At the vdW-DF3-opt2 level, In₄NAs₃ [Pmm2] (-0.75% (001) biaxial strain) shows a computed band gap of 0.0 eV.
At the MS0 level, MgCdGe [F4̄3m] (uniaxially strained by +2.25% along [111]) shows a computed band gap of 0.0 eV.